Calculated properties

Compound; Space group; Case; Functional; Remark; Result
the Au vacancy on Al/Au-terminated P21/m AuAl(10-1); -; ideal cut, lowest-energy termination, cell with β = 92°; RPBE + transition-state theory with r2SCAN vibrations; "the same calculation in r2SCAN missed its lab check on pure metals' adatoms; a lower path may exist; this ideal face wouldn't be stable in equilibrium"; "log10 D_defect (cm²/s) at 300 °C, ⊥ [010] -8.1; base-10 logarithm of the surface mass-transport coefficient δD in cm³ s⁻¹ across [010] at 100 °C, stoichiometric material -28.5; base-10 logarithm of the surface mass-transport coefficient δD in cm³ s⁻¹ across [010] at 300 °C, stoichiometric material -21.9; base-10 logarithm of the surface mass-transport coefficient δD in cm³ s⁻¹ across [010] at 400 °C, stoichiometric material -20.0"
SiF₃CH₃* → CH₃* + SiF₃* on Ni-terminated δ-Ni₂Si(100) (lattice parameters b < a < c); -; -; r2SCAN+rVV10//rev-vdW-DF2; the same calculation in rev-vdW-DF2 missed its lab check; "barrier height from the adsorbed reactant to the transition state 0.65 eV; transition-state energy relative to the gas-phase reactant 0.04 eV"
Ru(0001), with a full layer of H in fcc hollows; -; "C atom (in C7H20NSi, which has no bond to the surface; bonded to 3 H and C; one of 2 alike) of reacted SiMe3(NEt2) (turned into C7H20NSi (with H from the slab, with no bond to the surface)), coverage 0.99 per nm²"; r2SCAN ΔSCF on r2SCAN+rVV10 geometries; "not checked against measurements; other products may be lower"; initial-state part of the C 1s shift (relative to C bonded to 3 H and C in gaseous SiMe3(NEt2), after adding the adsorbate-free surface's work function) 2.50 eV
amorphous InGaZnO4 of low density (5.53 g/cm³); -; "In atom (bonded to 6 O; to 5 O without the defect; 2.56 Å from the defect) at interstitial H (charge -1; as a hydroxyl; nearest metals Ga at 2.4 Å, In at 2.6 Å, In at 2.7 Å, Ga at 2.7 Å and Ga at 2.9 Å)"; LAK on r2SCAN geometries; "such values missed their lab check, which had only other elements; a learned potential made the glass; metals trap two of the electrons, and in HSE06 such forms are almost never as stable as charge +1"; ¹¹⁵In NQCC (C_Q) 170 MHz
protonolysis reaction MoOCl₄(g) + H₂O₂(g) → MoO(OOH)Cl₃(g) + HCl(g); -; -; ωB97M-V//ωB97X-D3(BJ); this method missed its lab check on transition metals' reaction enthalpies; "heat of reaction ΔH at 298 K -19.7 kJ/mol; reaction Gibbs energy Δ_rG at 100 °C and 1 bar -11.5 kJ/mol; reaction Gibbs energy Δ_rG at 200 °C and 1 bar -9.6 kJ/mol; reaction Gibbs energy Δ_rG at 300 °C and 1 bar -7.7 kJ/mol; reaction Gibbs energy Δ_rG at 400 °C and 1 bar -6.0 kJ/mol"
monoclinic HfO2; P21/c; P on Hf's site, charge 0, spin 1/2, about C1 symmetry, nucleus: Hf with 7 O at 2.03 to 2.23 Å, 3.44 Å from the atom with the most spin; DD-PBE0 on HSE06 geometries; "this charge is never the stable one; the isotropic part lacks core polarization"; "isotropic hyperfine coupling constant of ¹⁷⁷Hf 14.0 MHz; axial part (A∥ − A_iso)/2 of the ¹⁷⁷Hf hyperfine tensor 1.66 MHz"
(2×1) Si(001) with H termination everywhere else; -; "band of the wag of SiH2 bonded to two Si (mixed with the twist of SiH2 bonded to two Si; one mode per cell) at the reacting site after the step Si2H6(g) → Si2H5* + H* (at the two atoms of one dimer (bare Si and bare Si)), computational cell 2.4 nm² in area"; DFT (PBEsol); "not checked against measurements; the product may have lower forms"; infrared intensity I_⊥ (per cell, field perpendicular to the surface plane) 35 km/mol
amorphous Si₄₂C₁₀O₆₄ cell representing H-free SiOC with 9 at.% C; -; one H2O molecule, at the migration bottleneck of one glass model, centred 2.4 Å from the nearest atom before gas insertion, tightest contact 1.98 Å from guest H to host O; transition-state theory on r2SCAN+rVV10; "not checked against measurements; the glass is a bond-switching model; for the intact gas, which may also react with the glass; the gas only turns or shifts at the saddle; the top is approximate, as no saddle converged; uncertain by an order of magnitude or more; a real film may be far more permeable"; "decimal logarithm of the permeability P (mol m⁻¹ s⁻¹ Pa⁻¹) of that simulation cell in the dilute-gas limit at 200 °C -14.4; decimal logarithm of the permeability P (mol m⁻¹ s⁻¹ Pa⁻¹) of that simulation cell in the dilute-gas limit at 400 °C -14.5; decimal logarithm of the permeability P (mol m⁻¹ s⁻¹ Pa⁻¹) of that simulation cell in the dilute-gas limit at 900 °C -14.3"
SiH2(NHtBu)2 adsorbed on TiN(111), with a full layer of O in the places of the next N; -; coverage 0.68 per nm², reacted: its Si on 1 O, rearranged, and in the adsorbate 1 Si-H bond opened and 1 N-H bond formed; rev-vdW-DF2; "not checked against measurements; an idealized termination; other products may be lower"; E_ads for reactive adsorption from the gas phase (negative if exothermic) -2.51 eV
exchange reaction HF + [SbF₂(OH)₂]⁻ ⇌ H₂O + [SbF₃(OH)]⁻ in aq. solution; -; -; LC-ωPBE-D3(BJ)/SMD//B3LYP-D4 with no outer waters; not checked against measurements, and ωB97M-V/SMD's mean absolute error on binding constants is 8.1 log units; log10 equilibrium constant (25 °C) 7.6
molybdenum disilicide (MoSi₂); I4/mmm; C11b lattice, tensile axis [001], 8 GPa isotropic pressure maintained, all other σ_ij relaxed, σ and ε taken from the pressurized state; DFT (r2SCAN); -; minimum eigenvalue of the acoustic tensor at 10% tensile strain 105.6 GPa
GaF₃(011̄2) surface with one added formula unit of GaF₃; -; reaction Ga* + 3 F* + SiCl4(g) → GaF2Cl(g) + SiFCl3(g) at the added Ga atom (originally bonded to 6 F), periodic surface cell, 2.01 nm² in area; RPBE//r2SCAN+rVV10; r2SCAN+rVV10 missed its lab check on which materials etch; overall reaction energy per removed atom 0.09 eV
the reaction Ni(EtCp)2* → Ni(EtCp)* + (EtCp)* on Ni/Si-terminated NiSi(111); -; -; harmonic transition-state theory on rev-vdW-DF2; "this method missed its lab check on barriers; only an estimate, as no saddle converged"; "log10 of the rate constant of the forward reaction in s⁻¹ at 200 °C 4.9; log10 of the rate constant of the forward reaction in s⁻¹ at 300 °C 6.2; log10 of the rate constant of the forward reaction in s⁻¹ at 400 °C 7.1; log10 of the reverse reaction rate per site in s⁻¹ at unit coverages and 300 °C -18.1; common logarithm of the reaction probability per molecule striking the surface from the gas at 300 °C 0.0"
Al3Sc; Pm-3m; free-standing 0.71 nm thick (111) film, 3 atomic layers, with 3.5 F atoms/nm² adsorbed in an ordered layer on the top face; RPBE on rescaled r2SCAN geometries; this method missed its lab check on elements' work functions; average work function of the top and bottom surfaces 4.14 eV
the reaction Rh(acac)(CO)2* → Rh(CO)2* + acac* on Rh(111) precovered with 10.2 Si per nm²; -; 1.57 nm² cell, acac: acetylacetonate; RPBE//rev-vdW-DF2; it binds differently on the clean surface; change in transition-state energy from the clean surface, with both energies relative to the gas -1.50 eV
a free-standing (-101) film of 8 cation layers cut from monoclinic (P21/c) ZrO2; -; with 3 × (O replaced by NH) on each face per 35 Å² cell; r2SCAN+rVV10; "not checked against measurements; sensitive to the arrangement of H; the k-mesh can miss a band edge"; average bulk-based EA of the two surfaces 1.32 eV
gas-phase silylation Cu(Me-amd) + SiH4 → Cu(SiH3) + HMe-amd; -; HMe-amd: N,N'-dimethylacetamidine, Me-amd: N,N'-dimethylacetamidinate; ωB97M-V//ωB97X-D3(BJ); not checked against measurements; singlet TS enthalpy relative to isolated reactants (T = 298 K) -8.9 kJ/mol
beta-silicon nitride; -; interstitial hydrogen atom next to a vacancy on the nitrogen sublattice (Hᵢ–V_N), charge +1, spin 1/2, on the N site with 3 Si at a mean 1.73 Å, about Cs symmetry, nucleus: Si with 1 H at 1.54 Å and 3 N at 1.70 to 1.71 Å, 3.38 Å from the atom with the most spin; hybrid DFT (HSE06); this charge is never the stable one; "atomic spin population (Voronoi partitioning) 0.083 electrons; integrated s spin density inside the atomic PAW sphere 0.028 electrons; site-projected net spin of p character (PAW sphere) 0.065 electrons; d-orbital spin population in the atom's PAW sphere 0.014 electrons"
amorphous Al2O3 with 7.2 OH per nm²; -; "reaction [C5H7O2]* + Mo(MeCp)(CO)2(NO) → [C5H7O2]Mo(MeCp)(CO)(NO)* + CO (Mo(MeCp)(CO)2(NO) = dicarbonyl(methylcyclopentadienyl)(nitrosyl)molybdenum) at a full inhibitor layer of acetylacetone (enol) (bound by Hacac + OH* → C5H7O2* + H2O; 3.6 per nm²), 1.11 nm² cell, gas at 10 Pa"; transition-state theory on optB88-vdW//r2SCAN+rVV10; "not checked against measurements; an unconfirmed saddle; one patch of a glass that a learned potential made; the slab has a lower form; with estimated vibrations"; "log10(r_net / s⁻¹) per site at 150 °C, competing reactions neglected -12.4; log10(r_net / s⁻¹) per site at 250 °C, competing reactions neglected -10.6; log10(r_net / s⁻¹) per site at 350 °C, competing reactions neglected -9.3"
a stack of MoSe2, WSe2 and WSe2 (bottom to top) in AbA CaC BcB stacking; -; sites lettered from the bottom, anions in capitals, strained to a common lattice; HSE06-D3(BJ) on r2SCAN+rVV10 geometries; not checked against measurements; "electrostatic potential offset between vacuum plateaus (top minus bottom) 119.0 mV; OOP 2D polarization (positive when pointing up) 1.054 pC/m"
the aqueous cleavage of the Si-C bond of SiF3-CH3 (a cluster model of a low-k organosilicate) by HF; -; 2 further explicit waters, etchant at 1 mol/L, associative path; B3LYP-D4/C-PCM; this method missed its lab check; free energy difference at 25 °C between the two points that fix the ωB97M-V barrier (upper minus lower) 159.7 kJ/mol
gas-phase reaction GaH2(OSiMe3) → GaH + SiMe3(OH); -; -; transition-state theory on ωB97M-V//PBE0-D3(BJ); not checked against measurements; "log10(k∞/s⁻¹) at 200 °C -12.8; log10(k∞/s⁻¹) at 300 °C -8.1; log10(k∞/s⁻¹) at 400 °C -4.9"
non-crystalline In-Zn oxide of metal composition In:Zn = 1:1; -; "Zn atom (bonded to 4 O; 3.00 Å from the defect) at an O vacancy (charge +2; the missing O was bonded to 1 In and 3 Zn; nearest metals Zn at 2.3 Å, Zn at 2.3 Å, Zn at 2.5 Å, In at 2.5 Å and Zn at 3.0 Å)"; DFT (r2SCAN); "not checked against measurements; a learned potential made the glass; without the cell's charged background, about 0.2 eV higher per unit of positive charge; with the core hole its sign may differ"; "initial-state Zn 1s core-level binding energy shift relative to the Zn average in the defect-free film -0.04 eV; initial-state chemical shift of the Zn 1s XPS binding energy from the same atom's defect-free value 0.05 eV"
W native oxide, modeled as a-WO₃ with 4.1 OH/nm²; -; "reaction Ru(tmm)(CO)3 → Ru(tmm)(CO)2* + CO (Ru(tmm)(CO)3 = tricarbonyl(trimethylenemethane)ruthenium) at a full inhibitor layer of (dimethylamino)trimethylsilane (bound by SiMe3(NMe2) + H* → SiC3H9* + C2H7N; 2.7 per nm²), less one molecule per cell,, 1.46 nm² of surface per supercell"; r2SCAN+rVV10; "not checked against measurements; one patch of a glass that a learned potential made"; "reaction energy to the adsorbed products, relative to the separated reactants 0.63 eV; overall energy change of reaction from isolated reactants to isolated products 0.87 eV"